c-boron nitride, H_N, relaxed off-site H, interstitial–vacancy-like configuration, defect charge -2 by r2SCAN meta-GGA => d(H–B) for the 2nd closest B neighboring H or its starting site 2.04 Å, longitudinal force constant between H and the 2nd nearest of the B atoms neighboring it or its starting site 1.1 eV/Å², H–B distance (3rd to 4th nearest B among the neighbors of H and of its initial site) 2.69 Å, stretching constant k(H–B) for the 3rd–4th nearest B among atoms neighboring H or its starting site 0.1 eV/Å², interatomic distance between H and the 5th nearest of the boron atoms neighboring it or its starting position 3.17 Å, stretching constant k(H–B) for the 5th nearest B among atoms neighboring H or its starting site 0.0 eV/Å²